Crystal	Symmetry	Method	Result	experiment
Co2VSn	Fm-3m	r2SCAN	saturation magnetisation μ_0M_s 0.66 T; spin polarisation at the Fermi level 100 %	saturation moment per atom 0.3 μB (L2_1)
monoclinic Ta5Cu	C2/m	r2SCAN	maximum ρλ over the transport axes 18.2 ×10⁻¹⁶ Ω m²	-
Sc5Co4Pt	P4/mmm	r2SCAN	average Bader volume of Sc 10.6 Å³; average Bader volume of Co 20.5 Å³; average Bader volume of Pt 24.5 Å³	-
Y5P4Se	Immm	r2SCAN	n(Y 4d) per atom summed over filled states 2.0; n(P 3p) per atom summed over filled states 4.0; mean energy of the filled phosphorus 3p states measured from the Fermi level -2.94 eV; n(Se 4p) per atom summed over filled states 4.7; mean energy of the filled selenium 4p states measured from the Fermi level -4.65 eV	-